Calculated properties

Crystal, Symmetry, Case, Theory, LDA decomposition energy (compound minus competing-phase mixture) [meV/atom]
cubic Pt2 Sc1 Zr1, "Fm-3m, #225", compare: mixture, LDA against the same mixture, 101
cubic Bi1 Li2 Pt1, "F-43m, #216", compare: mixture, LDA against the same mixture, -10
LiV2ReO9, P4/n, compare: mixture, LDA against the same mixture, 39
Mo2BC, Cmcm, compare: mixture, LDA against the same mixture, 51